Calculated properties

| Crystal | Symmetry | Theory | Remark | Elastic constant (C16) [GPa] |
|---|---|---|---|---|
| KIn(C2O4)2·4H2O | I41/a | r²SCAN+rVV10 | elastically unstable | 4.6 |